First-principles data

With the Bethe-Salpeter equation for an X-ray absorption spectrum (on r2SCAN's bands), we obtain for Hg2CdO6S (P-1) (element: O, site: O2) (remark: at one of O's 6 sites) a cross-section at the first peak of the O K edge by the Bethe-Salpeter equation of 2.36 Mb. Calculations on n = 2 Ruddlesden–Popper Ti2Sr3O7 (element: O, site: O1) with the Bethe-Salpeter equation for an X-ray absorption spectrum (on r2SCAN's bands) (remark: at one of O's 3 sites) yield a cross-section at the first peak of the O K edge by the Bethe-Salpeter equation of 1.85 Mb. With the Bethe-Salpeter equation for an X-ray absorption spectrum (on r2SCAN's bands), we obtain for LiPbP3O9 (P-1) (remark: at one of O's 9 sites) a cross-section at the first peak of the O K edge by the Bethe-Salpeter equation of 2.57 Mb. Calculations on NaAuO2 (Cmcm) with the Bethe-Salpeter equation for an X-ray absorption spectrum (on r2SCAN's bands) yield a cross-section at the first peak of the O K edge by the Bethe-Salpeter equation of 3.53 Mb. With the Bethe-Salpeter equation for an X-ray absorption spectrum (on r2SCAN's bands), we obtain for titanite-type TaAlCaO5 (remark: at one of O's 3 sites) a cross-section at the first peak of the O K edge by the Bethe-Salpeter equation of 1.36 Mb. With the Bethe-Salpeter equation for an X-ray absorption spectrum (on r2SCAN's bands), we obtain for zircon-type ScPO4 (I4_1/amd) a cross-section at the first peak of the O K edge by the Bethe-Salpeter equation of 1.15 Mb. With the Bethe-Salpeter equation for an X-ray absorption spectrum (on r2SCAN's bands), we obtain for InVO4 (Cmcm) (remark: at one of O's 2 sites) a cross-section at the first peak of the O K edge by the Bethe-Salpeter equation of 2.59 Mb. With the Bethe-Salpeter equation for an X-ray absorption spectrum (on r2SCAN's bands), we obtain for Zn2BaO3 (Immm) (remark: at one of O's 2 sites) a cross-section at the first peak of the O K edge by the Bethe-Salpeter equation of 1.88 Mb. With the Bethe-Salpeter equation for an X-ray absorption spectrum (on r2SCAN's bands), we obtain for thortveitite (Sc2Si2O7) (remark: at one of O's 3 sites) a cross-section at the first peak of the O K edge by the Bethe-Salpeter equation of 1.10 Mb. With the Bethe-Salpeter equation for an X-ray absorption spectrum (on r2SCAN's bands), we obtain for SnZrO3 (R-3) a cross-section at the first peak of the O K edge by the Bethe-Salpeter equation of 2.00 Mb. Calculations on NbSbO5 (C2/c) with the Bethe-Salpeter equation for an X-ray absorption spectrum (on r2SCAN's bands) (remark: at one of O's 3 sites) yield a cross-section at the first peak of the O K edge by the Bethe-Salpeter equation of 1.76 Mb. Calculations on GaSm3O6 (Cmc2_1) (element: O, site: O4) with the Bethe-Salpeter equation for an X-ray absorption spectrum (on r2SCAN's bands) (remark: at one of O's 4 sites) yield a cross-section at the first peak of the O K edge by the Bethe-Salpeter equation of 1.98 Mb. With the Bethe-Salpeter equation for an X-ray absorption spectrum (on r2SCAN's bands), we obtain for BiDy3O4Cl4 (P4mm) a cross-section at the first peak of the O K edge by the Bethe-Salpeter equation of 1.96 Mb. Calculations on CePbBa2O6 (R-3) with the Bethe-Salpeter equation for an X-ray absorption spectrum (on r2SCAN's bands) yield a cross-section at the first peak of the O K edge by the Bethe-Salpeter equation of 1.53 Mb. Calculations on ZrSnO4 (Cmmm) with the Bethe-Salpeter equation for an X-ray absorption spectrum (on r2SCAN's bands) (remark: at one of O's 2 sites) yield a cross-section at the first peak of the O K edge by the Bethe-Salpeter equation of 2.17 Mb. Calculations on CuBa2O2I (P2_1/m) with the Bethe-Salpeter equation for an X-ray absorption spectrum (on r2SCAN's bands) (remark: at one of O's 4 sites) yield a cross-section at the first peak of the O K edge by the Bethe-Salpeter equation of 2.25 Mb.